Crystal  Symmetry  Case  Theory  Remark  Highest stable charge state q_max [e]
rhombohedral lanthanum aluminate  R-3c, no. 167  H–vacancy defect pair (H_{i}–V_{O})  HSE06  shallow levels aren't counted  3